formula & symmetry & method & remark & ΔE_mix vs. I-42m CdHg3Se4 and I-42m CdHg3Te4 [meV atom⁻¹] \\
\hline
CdHg3Te3Se & Cm, monoclinic & MS2 & doubtful: it includes the strain energy of another functional's geometry & 4.628 \\